{"compound": "wurtzite AlN", "space_group": "P63mc, hexagonal", "system": "at 6 GPa", "method": "GGA-PBE", "hole mass (harmonic mean over directions) [m_e]": 0.668}
{"compound": "B2PSb", "space_group": "P-4m2, tetragonal", "system": "at 8 GPa", "method": "rSCAN", "hole mass (harmonic mean over directions) [m_e]": 0.230}
{"compound": "2H-SnS2", "space_group": "P-3m1, trigonal", "system": "-1% biaxial strain in the (0001) plane", "method": "PBE+D3", "hole mass (harmonic mean over directions) [m_e]": 0.782, "energy relative to the unstrained cell [meV/atom]": 2.100, "mean in-plane stress, positive in tension [GPa]": -1.464}
{"compound": "zinc-blende CuCl", "space_group": "F-43m, cubic", "method": "GFN1-xTB (tight binding)", "hole mass (harmonic mean over directions) [m_e]": 2.398, "measured": "hole mass 2 m_e"}
{"compound": "GaAl2P2As", "space_group": "I-4m2", "method": "PBE+D3", "hole mass (harmonic mean over directions) [m_e]": 0.259}
{"compound": "ordered Ga0.5Al0.5N", "space_group": "P3m1, trigonal", "system": "-1% biaxial strain in the (11-20) plane", "method": "PBEsol+D3", "hole mass (harmonic mean over directions) [m_e]": 0.719}
{"compound": "3C-SiC", "space_group": "F-43m", "system": "-2.4% uniaxial strain along [110]", "method": "MS2", "hole mass (harmonic mean over directions) [m_e]": 0.514, "energy relative to the unstrained cell [meV/atom]": 9.525, "uniaxial stress, positive in tension [GPa]": -12.41, "measured": "unstrained SiC (3C, F-43m): hole mass 0.45 m_e"}
{"compound": "In3BN4", "space_group": "R-3m, rhombohedral", "method": "r²SCAN", "hole mass (harmonic mean over directions) [m_e]": 0.574}
{"compound": "half-Heusler TiNiSi", "system": "+1.2% uniaxial strain along [001]", "method": "GGA-PBEsol", "hole mass (harmonic mean over directions) [m_e]": 1.113, "energy relative to the unstrained cell [meV/atom]": 1.303, "uniaxial stress, positive in tension [GPa]": 2.627}
{"compound": "rock-salt SrS", "space_group": "Fm-3m", "system": "+1.5% biaxial strain in the (001) plane", "method": "GGA-PBE", "hole mass (harmonic mean over directions) [m_e]": 0.531}
{"compound": "B4PN3", "space_group": "Cm", "method": "r²SCAN+rVV10", "hole mass (harmonic mean over directions) [m_e]": 0.332}
{"compound": "zinc-blende ZnS", "system": "at 3 GPa", "method": "WC", "hole mass (harmonic mean over directions) [m_e]": 0.355, "measured": "ZnS (zincblende, F-43m) at ambient pressure: hole mass 0.59 m_e (300 K)"}
{"compound": "ScInGaN3", "space_group": "P3m1, trigonal", "method": "GGA-PBE", "hole mass (harmonic mean over directions) [m_e]": 0.659}
{"compound": "rock-salt CaS", "space_group": "Fm-3m", "method": "GGA-PBE", "hole mass (harmonic mean over directions) [m_e]": 0.497}
{"compound": "YAlN2", "space_group": "P3m1, trigonal", "method": "GGA-PBEsol", "hole mass (harmonic mean over directions) [m_e]": 1.946, "shear modulus (Hill average) [GPa]": 42.28, "Young's modulus (Hill average) [GPa]": 115.1, "elastic constant C11 [GPa]": 199.6, "elastic constant C12 [GPa]": 93.26}
{"compound": "BaMg2Sb2", "space_group": "P-3m1, trigonal", "system": "at 1.5 GPa", "method": "AM05", "hole mass (harmonic mean over directions) [m_e]": 0.228}
{"compound": "MgZnO2", "space_group": "P-6m2", "method": "PBEsol+U", "hole mass (harmonic mean over directions) [m_e]": 1.095}
{"compound": "NaNCO", "space_group": "R3m, rhombohedral", "method": "GGA-PBE", "hole mass (harmonic mean over directions) [m_e]": 2.628}
{"compound": "CaMg2P2", "space_group": "P-3m1, trigonal", "method": "GGA-PBEsol", "hole mass (harmonic mean over directions) [m_e]": 0.328, "shear modulus (Hill average) [GPa]": 43.51, "Young's modulus (Hill average) [GPa]": 105.2, "elastic constant C11 [GPa]": 122.2, "elastic constant C12 [GPa]": 40.75}
{"compound": "CdHgS2", "space_group": "P-4m2", "method": "GGA-PBEsol", "remark": "doubtful: the gap is so narrow that the bands may be inverted", "hole mass (harmonic mean over directions) [m_e]": 0.080}
{"compound": "Al3PAs2", "space_group": "P3m1", "system": "+2% biaxial strain in the (10-10) plane", "method": "WC", "hole mass (harmonic mean over directions) [m_e]": 0.264}
{"compound": "YGaN2", "space_group": "P-4m2", "system": "-0.75% biaxial strain in the (110) plane", "method": "GGA-PBE", "hole mass (harmonic mean over directions) [m_e]": 1.373}
{"compound": "ordered Ba0.5Sr1.5NBr", "space_group": "Pm, monoclinic", "method": "LDA", "remark": "doubtful", "hole mass (harmonic mean over directions) [m_e]": 7.001}
{"compound": "GaBNP", "space_group": "P3m1, trigonal", "system": "+3.6% biaxial strain in the (0001) plane", "method": "GGA-PBE", "remark": "doubtful: the gap is so narrow that the bands may be inverted", "hole mass (harmonic mean over directions) [m_e]": 0.344}